{"compound": "amorphous Ge12Sb22Se21.8S44.2 (at.%)", "method": "HSE06 hybrid DFT", "remark": "a learned potential made the glass", "calculated band gap E_g excluding band-tail states [eV]": 2.656}